Calculations on Si dangling bond with mixed Ge/O/Si backbonding near the interface of a HfO<sub>2</sub>/SiO<sub>2</sub> stack on Si<sub>0.5</sub>Ge<sub>0.5</sub>(001) pseudomorphic to Si (0.7 Å into the Si0.5Ge0.5 from interface 1, the upper (001) face of Si0.5Ge0.5 against SiO2, total charge 0, reaction: Si• + HCl → Si-Cl + H) with HISS (remark: one path at one site in one model; the released atom ends up bonded, not free; not checked against measurements) yield an initial-state energy relative to the isolated neutral dangling bond and gas-phase HCl of 0.73 eV.